| compound | symmetry | case | method | remark | log₁₀(N$_{vac}$/N$_{host}$) for a trapped Cl fraction of 0.5 at T = 100 °C | log₁₀(N$_{vac}$/N$_{host}$) for a trapped Cl fraction of 0.5 at T = 400 °C | log₁₀(N$_{vac}$/N$_{host}$) for a trapped Cl fraction of 0.5 at T = 800 °C |
|---|---|---|---|---|---|---|---|
| Ni$_{3}$Si (trinickel silicide) | Pm-3m | Cl at a vacancy trap on the Si sublattice | r²SCAN+rVV10 on rescaled r²SCAN geometries | not checked against measurements; the small cell strains the interstitial, raising its energy | -80.9 | -44.9 | -28.2 |
| RhSi (rhodium silicide) | Pnma | Cl at a vacancy trap on the Si sublattice | r2SCAN | not checked against measurements | -69.2 | -38.5 | -24.2 |
| Nb | Im-3m | Cl trapped at a vacancy | r2SCAN | not checked against measurements | -36.2 | -20.5 | -13.3 |